Calculated properties

With DFT-r2SCAN, we obtain for monoclinic SrCa4Au2 in P21/m, monoclinic a mean net atomic charge of Sr from Bader analysis of 1.19 e, a mean net atomic charge of Ca from Bader analysis of 1.08 e and a mean net atomic charge of Au from Bader analysis of -2.74 e. With DFT-r2SCAN, we obtain for trigonal Na2TeF6 in P-31m, trigonal an electron mass m* in the basal (ab) plane of 1.3 mₑ and an effective electron mass in the c direction of 1.4 mₑ. With DFT-r2SCAN, we obtain for Y4ZnSe3 in I4/mmm an yttrium 4d density of states at the Fermi energy per eV per yttrium atom of 0.49, a zinc 3d density of states at the Fermi energy per eV per zinc atom of 0.008 and a selenium 4p density of states at the Fermi energy per eV per selenium atom of 0.053. Calculations on tetragonal Ti2Ta2Co in I4/mmm, tetragonal with DFT-r2SCAN yield a hyperbolic window width of 0.00 eV and an absorptive part ε2 of the interband dielectric function averaged from 800 to 2500 nm of 42.